{"formula": "MnAl11Au", "sg": "Cm", "xc": "TM", "density of states within about 0.4 eV of the Fermi level [states/eV per atom]": 0.439}
{"formula": "Fe2TlS2", "sg": "I4/mmm", "case": "manganese incorporated on the iron sublattice (MnFe), 1 out of 10", "xc": "HSE", "density of states within about 0.4 eV of the Fermi level [states/eV per atom]": 0.215}
{"formula": "ScZrN2", "sg": "P4/mmm", "case": "W substituting for Sc, 10% W", "xc": "HSE", "density of states within about 0.4 eV of the Fermi level [states/eV per atom]": 0.189}
{"formula": "body-centered cubic elemental sodium", "xc": "DFT-LDA", "remark": "doubtful: the k-mesh, or the interpolation on it, may be too coarse", "density of states within about 0.4 eV of the Fermi level [states/eV per atom]": 0.510}
{"formula": "TaSn3SSe7", "sg": "Pm", "case": "bismuth incorporated on the selenium sublattice (BiSe) (site 7 of 7), 14.3% Bi doping", "xc": "HSE06+D3(BJ)", "remark": "doubtful: the average over energy may be far from the value at the Fermi level itself, and can even change the other way", "density of states within about 0.4 eV of the Fermi level [states/eV per atom]": 0.160}
{"formula": "Sc2ZrGaN", "sg": "P4/mmm", "case": "neutral nitrogen self-interstitial (N_{i}), simulation box of 40 atoms", "xc": "r2SCAN+SOC", "density of states within about 0.4 eV of the Fermi level [states/eV per atom]": 0.471}
{"formula": "neptunium dodecaboride", "sg": "Fm-3m", "xc": "r²SCAN", "density of states within about 0.4 eV of the Fermi level [states/eV per atom]": 0.327, "spin polarisation near the Fermi level [%]": 66.77, "largest spin moment on one atom [μB]": 3.431}
{"formula": "Sc6S5", "sg": "C2/m", "xc": "SCAN+rVV10", "density of states within about 0.4 eV of the Fermi level [states/eV per atom]": 0.493}